AgCa5 (Pnma, no. 62) by r²SCAN => ΔEf -0.1 eV/atom
BiCmI6 (C2, no. 5) by r²SCAN+rVV10 => net magnetic moment 7 μB per formula unit, magnetisation μ0M 0.23 T
Te2Br (Cm, no. 8) by r²SCAN+rVV10 shifted to the HSE06 gap => theoretical absorption threshold measured from the band-gap energy 0.08 eV, direct absorption edge (α = 10 μm⁻¹) 1.22 eV, direct absorption coefficient at 589 nm 29 per μm, maximum theoretical PV efficiency for a 0.5-micrometer-thick absorber (direct absorption only) 30.3 %
Ca2IrCu (P4/mmm) by r²SCAN => ΔEf -0.1 eV/atom